Calculations on a vanadium dopant on a Zr site in Ag1 Pd1 Zr1 (space group P4/nmm) (1 in 8) with r2SCAN+SOC yield a density of electronic states g(E) within roughly 0.4 eV on either side of the Fermi level of 0.541 states/eV per atom. Calculations on Ba2 Cr1 O6 Zr1 (space group I4/mmm) with r2SCAN-L yield a density of electronic states g(E) within roughly 0.4 eV on either side of the Fermi level of 0.327 states/eV per atom, a spin polarization near the Fermi level of 99.78 % and a largest atomic spin magnetic moment of 1.978 μB. Calculations on the Se_{Te} defect in Hf6 Ni1 Te2 (space group P31m) (1 in 6) with optB88-vdW yield a density of electronic states g(E) within roughly 0.4 eV on either side of the Fermi level of 0.637 states/eV per atom. With r2SCAN meta-GGA, we obtain for ScZrSi (space group P31m) a density of electronic states g(E) within roughly 0.4 eV on either side of the Fermi level of 0.995 states/eV per atom. Calculations on Ir1 Pd1 (space group Fddd) with HSE06 hybrid DFT yield a density of electronic states g(E) within roughly 0.4 eV on either side of the Fermi level of 0.775 states/eV per atom. Calculations on Ti7C3N4 (space group R-3m) with GGA-PBEsol yield a density of electronic states g(E) within roughly 0.4 eV on either side of the Fermi level of 0.321 states/eV per atom. Calculations on the neutral V_{Rh} defect (site 1 of 3) in Rh5 Sn1 (space group Cmmm) (36-atom cell) with BEEF-vdW yield a density of electronic states g(E) within roughly 0.4 eV on either side of the Fermi level of 1.274 states/eV per atom. With TM, we obtain for Co substituting for Pt (site 3 of 4) in TiPt4Pd3Si8 (space group Pm) (1 in 8) a density of electronic states g(E) within roughly 0.4 eV on either side of the Fermi level of 0.396 states/eV per atom.